formula & symmetry & system & theory & remark & computed band gap [eV] & observed \\
\hline
orthorhombic Sr$_2$CaF$_6$ & No. 71 & - & DFT-HSE06 & - & 9.07 & - \\
Ag4Bi2O5 & Pnna & start: HSE06 & GW (G0W0 from HSE06) & - & 3.13 & - \\
monoclinic Cd$_2$Ge$_2$As$_3$P & No. 5 & - & DD-RSH-CAM with spin-orbit coupling & - & 0.84 & - \\
monoclinic BaZr(AsO$_4$)$_2$ & No. 12 & - & DFT-HSE06 & - & 5.81 & - \\
Sb2OF8 & P2/c & - & DD-RSH-CAM with spin-orbit coupling & - & 8.23 & - \\
monoclinic C$_2$HN$_7$O$_6$ & No. 14 & - & evGW0 & - & 7.35 & - \\
Cu8Ga7TcO16 & P1 & - & DFT-HSE06 & - & 0.50 & - \\
eitelite Na$_2$Mg(CO$_3$)$_2$ & - & - & GW (G0W0 from r2SCAN) & - & 8.83 & - \\
monoclinic Cu$_2$CdSnTeS$_3$ & No. 8 & - & DFT-HSE06 & - & 0.87 & - \\
La2Pt2In & P4/mbm & - & DFT-r2SCAN & - & 0.00 & - \\
monoclinic sodium zirconium oxide (Na$_2$ZrO$_3$) & No. 12 & - & DFT-HSE06 & - & 6.10 & - \\
S8O & Pca21 & - & TASK & - & 2.83 & - \\
orthorhombic yttrium tungstate & No. 60 & - & DFT-r2SCAN & - & 5.09 & - \\
alpha-germanium(II) telluride & - & - & QSGW & - & 0.74 & optical gap 0.8 eV (crystalline, approximate absorption edge, probably Burstein-shifted above the true gap) \\
NaNdW2O8 & I-4 & - & DFT-HSE06 & 4f levels left out & 5.55 & - \\
orthorhombic HgZn$_3$Te$_4$ & No. 31 & - & DD-RSH-CAM with spin-orbit coupling & - & 1.76 & - \\
BeCdSi2P4 & I-4 & - & DFT-HSE06 & - & 2.04 & - \\
orthorhombic rubidium stannate (Rb$_2$SnO$_3$) & No. 63 & - & DFT-HSE06 & - & 3.93 & - \\
alpha-sodium tetrathioantimonate & - & - & r2SCAN+rVV10 & - & 2.38 & - \\
BaPdZn & P63/mmc & - & DFT-r2SCAN & - & 0.00 & - \\
BaPr2PdO5 & P4/mbm & - & DFT-HSE06 & 4f levels left out & 4.12 & - \\
cubic ZrTi$_2$N$_4$ & No. 227 & - & DFT-HSE06 & - & 1.15 & - \\
triclinic RbSbSe$_2$ & No. 2 & - & DFT-HSE06 & - & 2.19 & - \\
Ba2SrTeO6 & R-3 & - & an optimally tuned hybrid with spin-orbit coupling & - & 6.28 & - \\